Q: What does AM05 give for As_S (site 2 of 2) in Pb₄S₃Te (space group Cmmm) (1 in 12) (remark: doubtful)?
A: The net spin moment of the cell is 0.123 μB and the largest spin moment on one atom is 0.036 μB.

Q: What does r²SCAN+SOC give for neutral Se_S in Pb₃CdSSe₃ (space group P1) (32-atom cell, from the pure elements) (remark: doubtful: it includes the strain energy of another functional's geometry)?
A: The formation energy is 0.00 eV.

Task: estimate the HSE06 result for the (10-10) surface of NaICl₂ (space group P6₃/mmc) (15.2 Å film).
Answer: ionization energy 6.82 eV

Q: What does PET-OMat-S (machine-learned potential) give for Cu₄In₂Al₂S₆TeSe (space group P1)?
A: The shear modulus (Hill average) is 27.06 GPa, the Young's modulus (Hill average) is 71.31 GPa, the highest zone-centre vibration of the computed cell is 408.9 cm⁻¹, the energy of mixing from Cu2InAlS3Se and Cu2InAlS3Te in the P1 structure is 3.023 meV/atom, the Poisson's ratio (Hill average) is 0.318 and the longitudinal speed of sound in a polycrystal is 4.742 km/s.

Q: What does PBEsol give for InGaAl₂P₂SbAs (space group Cm)?
A: The longitudinal speed of sound in a polycrystal is 5.050 km/s, the transverse speed of sound in a polycrystal is 2.760 km/s and the elastic Debye temperature is 317.1 K.

Task: estimate the r²SCAN result for Br substituting for S in PdAsS (space group P213) (1 in 8).
Answer: lattice constant a 6.037 Å, mean distance from the doped site to its 4 nearest neighbours 2.623 Å and change in volume per atom 2.305 %

Task: estimate the HISS result for the (100) surface of Fe₈Al₂Si (iron aluminum silicide) (space group C2/m) (10.0 Å film).
Answer: calculated band gap 0.00 eV

Q: What does r²SCAN+D3(BJ) give for B substituting for Ge in ZnGeO3 (space group Pnma) (1 in 8)?
A: The net spin moment of the cell is 1 μB and the largest spin moment on one atom is 0.409 μB.

Q: What does HSE06 give for ScGeSbTe4 (space group Cm)?
A: The formation energy is -0.47 eV/atom.

Task: estimate the MACE-MPA-0 (machine-learned potential) result for Sc_Hf in HfNiCuIn intermetallic (space group F-43m) (1 in 8).
Answer: substitution energy -0.35 eV

Task: estimate the rVV10 result for the (10-10) surface of U2Co3Si (space group P63/mmc) (4.4 Å film).
Answer: density of states within about 0.2 eV of the Fermi level 1.740 states/eV per atom, spin polarisation near the Fermi level 44.04 % and largest spin moment on one atom 1.698 μB

Task: estimate the HSE06 result for the (100) surface of Rh2Sb (space group Pnma) (11.4 Å film).
Answer: calculated band gap 0.00 eV